First-principles data

TASK run on C on O's site with added H near the interface of amorphous SiO2 on amorphous InGaZnO4, 1.7 Å into the amorphous InGaZnO4 from interface 1 (remark: one site in one model; a metastable level in HSE06; the passivant doesn't stay bonded at the defect; a nearby site is lower; a lower state of another sort isn't counted; includes a wider rearrangement of the stack; an unsure charge correction; its depth differs with its charge; the same calculation in HSE06 missed its lab check) finished: (+7/+5) charge transition level above the a-InGaZnO4 VBM = 1.66 eV
HSE06 run on substitutional carbon (C_O) near the interface in an amorphous Al2O3-on-InGaZnO4 stack, both layers amorphous, 0.1 Å from interface 2 on the amorphous InGaZnO4 side (remark: one site in one model; a metastable level; the glass itself may hold the carrier; this method missed its lab check) finished: (+1/0) charge transition level above the a-InGaZnO4 VBM = 2.11 eV
TASK run on substitutional carbon (C_O) near the interface in an amorphous HfO2-on-InGaZnO4 stack, both layers amorphous, 1.0 Å from interface 2 on the amorphous InGaZnO4 side (remark: one site in one model; the glass itself may hold the carrier; includes a wider rearrangement of the stack; the same calculation in HSE06 missed its lab check) finished: (+6/+4) charge transition level above the a-InGaZnO4 VBM = 1.84 eV